{"compound": "PuK2Rb3O6", "space_group": "C2/m", "method": "r2SCAN meta-GGA", "Pu–O nearest-neighbor distance [Å]": 2.02, "K–O nearest-neighbor distance [Å]": 2.73, "Rb–O nearest-neighbor distance [Å]": 2.77}
{"compound": "Cu2LaTlF8", "space_group": "I422", "method": "r2SCAN meta-GGA", "Cu–F nearest-neighbor distance [Å]": 1.88, "La–F nearest-neighbor distance [Å]": 2.43, "Tl–F nearest-neighbor distance [Å]": 2.78}
{"compound": "C12H8BrF3N2O3", "space_group": "P-1", "method": "r2SCAN+rVV10", "C–H nearest-neighbor distance [Å]": 1.08, "C–O nearest-neighbor distance [Å]": 1.21, "C–N nearest-neighbor distance [Å]": 1.30, "C–F nearest-neighbor distance [Å]": 1.33, "NN C–C separation [Å]": 1.38, "C–Br nearest-neighbor distance [Å]": 1.87}
{"compound": "AlLaBa", "space_group": "Imm2", "method": "r2SCAN meta-GGA", "NN Al–Al separation [Å]": 2.69, "La–Al nearest-neighbor distance [Å]": 3.25, "Ba–La nearest-neighbor distance [Å]": 3.57, "Ba–Al nearest-neighbor distance [Å]": 3.61}
{"compound": "Au2AgSb", "space_group": "Pmmm", "method": "r2SCAN meta-GGA", "Au–Sb nearest-neighbor distance [Å]": 2.82, "Au–Ag nearest-neighbor distance [Å]": 2.87}
{"compound": "NdFeGe2", "space_group": "P-1", "method": "r2SCAN meta-GGA", "Fe–Ge nearest-neighbor distance [Å]": 2.36, "Nd–Fe nearest-neighbor distance [Å]": 3.13}
{"compound": "Ga2PdMgBa", "space_group": "Imm2", "method": "r2SCAN meta-GGA", "Pd–Ga nearest-neighbor distance [Å]": 2.62, "Mg–Pd nearest-neighbor distance [Å]": 2.65, "Ba–Ga nearest-neighbor distance [Å]": 3.44}
{"compound": "BiScIn2S6", "space_group": "P21/m", "method": "r2SCAN+rVV10", "Sc–S nearest-neighbor distance [Å]": 2.47, "In–S nearest-neighbor distance [Å]": 2.56, "Bi–S nearest-neighbor distance [Å]": 2.66}
{"compound": "AlZn2Pd5", "space_group": "I4/mmm", "method": "r2SCAN meta-GGA", "Pd–Zn nearest-neighbor distance [Å]": 2.60, "Pd–Al nearest-neighbor distance [Å]": 2.72, "NN Pd–Pd separation [Å]": 2.72}
{"compound": "Cs2SrEuBi2", "space_group": "P-4m2", "method": "r2SCAN+rVV10", "Eu–Bi nearest-neighbor distance [Å]": 3.35, "Sr–Bi nearest-neighbor distance [Å]": 3.35, "Cs–Bi nearest-neighbor distance [Å]": 3.88}
{"compound": "AgPd7Se2", "space_group": "I4/mmm", "method": "r2SCAN meta-GGA", "Pd–Se nearest-neighbor distance [Å]": 2.51, "Pd–Ag nearest-neighbor distance [Å]": 2.83, "NN Pd–Pd separation [Å]": 2.83}
{"compound": "ScY3", "space_group": "Pmm2", "method": "r2SCAN meta-GGA", "Y–Sc nearest-neighbor distance [Å]": 3.50, "NN Y–Y separation [Å]": 3.50}
{"compound": "GaY2Te", "space_group": "Cmcm", "method": "r2SCAN+rVV10", "NN Ga–Ga separation [Å]": 2.69, "Y–Ga nearest-neighbor distance [Å]": 3.00, "Y–Te nearest-neighbor distance [Å]": 3.08}
{"compound": "NbYCa2O6", "space_group": "P21/c", "method": "r2SCAN meta-GGA", "Nb–O nearest-neighbor distance [Å]": 1.99, "Y–O nearest-neighbor distance [Å]": 2.23, "Ca–O nearest-neighbor distance [Å]": 2.32}
{"compound": "SnFe4Ti", "space_group": "F-43m", "method": "r2SCAN meta-GGA", "NN Fe–Fe separation [Å]": 2.45, "Fe–Sn nearest-neighbor distance [Å]": 2.87, "Ti–Fe nearest-neighbor distance [Å]": 2.87}
{"compound": "GaTl2KCl6", "space_group": "P-3m1", "method": "r2SCAN+rVV10", "Ga–Cl nearest-neighbor distance [Å]": 2.38, "K–Cl nearest-neighbor distance [Å]": 3.08, "Tl–Cl nearest-neighbor distance [Å]": 3.12}
{"compound": "Pt2LaBaAs2", "space_group": "P-3m1", "method": "r2SCAN meta-GGA", "Pt–As nearest-neighbor distance [Å]": 2.51, "La–Pt nearest-neighbor distance [Å]": 3.23, "Ba–As nearest-neighbor distance [Å]": 3.46}
{"compound": "Bi2In4Ba", "space_group": "P42/mnm", "method": "r2SCAN+rVV10", "NN In–In separation [Å]": 3.09, "In–Bi nearest-neighbor distance [Å]": 3.12, "Ba–Bi nearest-neighbor distance [Å]": 3.73}
{"compound": "MoWBiNaO8", "space_group": "I-4", "method": "r2SCAN meta-GGA", "Mo–O nearest-neighbor distance [Å]": 1.78, "W–O nearest-neighbor distance [Å]": 1.79, "Bi–O nearest-neighbor distance [Å]": 2.45, "Na–O nearest-neighbor distance [Å]": 2.48}
{"compound": "Sn12CaNa10", "space_group": "I-43m", "method": "r2SCAN meta-GGA", "NN Sn–Sn separation [Å]": 2.89, "Na–Sn nearest-neighbor distance [Å]": 3.22, "Ca–Sn nearest-neighbor distance [Å]": 3.44}
{"compound": "PdZr5", "space_group": "Cmmm", "method": "r2SCAN meta-GGA", "Zr–Pd nearest-neighbor distance [Å]": 2.85, "NN Zr–Zr separation [Å]": 3.03}
{"compound": "InGa5", "space_group": "P4/mmm", "method": "r2SCAN meta-GGA", "NN Ga–Ga separation [Å]": 2.88, "NN In–In separation [Å]": 3.08}
{"compound": "C6H13NO2", "space_group": "P1", "method": "r2SCAN+rVV10", "H–N nearest-neighbor distance [Å]": 1.03, "C–H nearest-neighbor distance [Å]": 1.09, "C–O nearest-neighbor distance [Å]": 1.26}
{"compound": "Zn2Sc6CN", "space_group": "Fm-3m", "method": "r2SCAN meta-GGA", "Sc–N nearest-neighbor distance [Å]": 2.22, "Sc–C nearest-neighbor distance [Å]": 2.23, "Sc–Zn nearest-neighbor distance [Å]": 3.14}